Q: What does DFT-PBEsol give for selenium on the iodine site (3-fold site) in orthorhombic barium iodide (space group No. 62) (doped with 12.5% selenium)?
A: The total spin moment m_s of the cell is 1 μ_B and the largest on-site spin moment is 0.569 μ_B.

Task: estimate the DFT (r2SCAN) result for a neutral In vacancy in In4SbP3 (space group P-43m) (32-atom cell) (remark: doubtful: the moment doesn't fit the electron count, so bands are partly filled on this k-mesh).
Answer: total spin moment m_s of the cell 0.607 μ_B and largest on-site spin moment 0.049 μ_B